Computed values

ordered SrHf$_{0.5}$Ti$_{0.5}$O$_3$ (space group Amm2) by GGA-PBE → frequency of the lowest Γ-point optical mode (negative values denote imaginary frequencies) 73.86 cm-1
BN, 2D slab, -0.75% biaxial strain in its plane by GGA-PBE → ΔE vs. the undeformed cell 3.957 meV per atom, mean in-plane stress (σ$_{xx}$ + σ$_{yy}$)/2 (negative in compression) -2.767 N/m